Pb5SnSeS5 (space group Pm)
functional: r2SCAN
energy of formation: -0.6 eV/atom

RhNi3 (space group Pm-3m)
functional: MS-B86bl
remark: doubtful: it includes the strain energy of another functional's geometry
energy of formation: 0.0 eV/atom

V3C2 (space group Cmcm)
functional: r2SCAN
energy of formation: -0.6 eV/atom

La2Lu2Co2Sn5 (space group Cm)
functional: SCAN+rVV10
remark: doubtful: it includes the strain energy of another functional's geometry
energy of formation: -0.6 eV/atom

Mo4Mg3CaO16 (space group C2)
functional: TM
remark: doubtful: it includes the strain energy of another functional's geometry
energy of formation: -2.4 eV/atom

TiHf6Zr2 (space group Amm2)
functional: PBEsol
energy of formation: 0.0 eV/atom

MoZnN2 (space group P63mc)
functional: r2SCAN+SOC
energy of formation: -0.4 eV/atom

Cd4Mg2S4TeSe (space group Cm)
functional: r2SCAN
energy of formation: -1.0 eV/atom

MoWS2Se2 (space group C2/m)
functional: rVV10
energy of formation: -0.7 eV/atom

perovskite GaLuO3
functional: r2SCAN+D4
energy of formation: -3.0 eV/atom

InZn2La (space group Pmma)
functional: LDA
remark: doubtful: it includes the strain energy of another functional's geometry
energy of formation: -0.4 eV/atom

ordered Hf0.5Zr0.5N (space group Pmmn)
functional: rMS-RPBEl
remark: doubtful: it includes the strain energy of another functional's geometry
energy of formation: -1.6 eV/atom

ordered Zn0.75Cd0.25Se2 (space group R-3)
functional: MACE-MPA-0 (machine-learned potential)
energy of formation: -0.3 eV/atom

AlGa3P3As (space group Pm)
functional: PET-OMAD-S (machine-learned potential)
energy of formation: -0.4 eV/atom

Sn2GaNb5 (space group C2/c)
functional: r2SCAN
energy of formation: -0.3 eV/atom

HgCu2GeS3Te (space group Cm)
functional: PBEsol
energy of formation: -0.3 eV/atom

CuTa2O6 (space group P-1)
functional: rMS-RPBEl
remark: not the ground state; doubtful: it includes the strain energy of another functional's geometry
energy of formation: -2.1 eV/atom

Ta6NbHfC4 (space group Cm)
functional: PBEsol
energy of formation: -0.6 eV/atom

AlLa6Te2 (space group P-62m)
functional: PET-MAD-S 1.6 (machine-learned potential)
energy of formation: -0.9 eV/atom

Cu2La2SrBaS6 (space group Amm2)
functional: r2SCAN
energy of formation: -2.0 eV/atom

SnRh (space group P63/mmc)
functional: r2SCAN
energy of formation: -0.5 eV/atom

Ta3NbP8 (space group P1)
functional: SCAN+rVV10
remark: doubtful: it includes the strain energy of another functional's geometry
energy of formation: -0.7 eV/atom

ordered Sn0.25Si0.75O2 (space group P3m1)
functional: MACE-MPA-0 (machine-learned potential)
energy of formation: -2.5 eV/atom

Bi2Mg6N (space group Fm-3m)
functional: LAK
energy of formation: -0.2 eV/atom

Ga5AsNSb3 (space group Cm)
functional: PBEsol
energy of formation: -0.1 eV/atom

BiScPb2O6 (space group R-3)
functional: HSE06
energy of formation: -1.6 eV/atom

V5Mo4Rh (space group P4/mmm)
functional: PET-OMat-S (machine-learned potential)
energy of formation: -0.2 eV/atom

Hg4ZnMgSe6 (space group Cm)
functional: PET-OMat-S+D3(BJ) (machine-learned potential)
energy of formation: -0.4 eV/atom

Hf4RhCu (space group P4/mmm)
functional: HSE06
remark: doubtful: it includes the strain energy of another functional's geometry
energy of formation: -0.4 eV/atom

In2SiO5 (space group P-1)
functional: LDA
remark: doubtful: it includes the strain energy of another functional's geometry
energy of formation: -2.3 eV/atom

Bi2Sb3GaTe9 (space group Cm)
functional: rev-vdW-DF2
energy of formation: -0.2 eV/atom

ZrRuFeSn (space group F-43m)
functional: r2SCAN
energy of formation: -0.3 eV/atom